Computed values

Crystal; System; Functional; Remark; ⁶⁷Zn NQCC (C_Q) [MHz]
amorphous InGaZnO4 of low density (5.24 g/cm³); "Zn atom (bonded to 4 O; 3.89 Å from the defect) at an O vacancy holding one H (charge +1; as H on metal; the missing O was bonded to 1 In, 1 Ga and 1 Zn; nearest metals Ga at 1.5 Å, Zn at 2.4 Å, In at 3.3 Å, Zn at 3.4 Å and Zn at 3.4 Å)"; HSE06 on r2SCAN geometries; "such values missed their lab check; a learned potential made the glass"; -23.1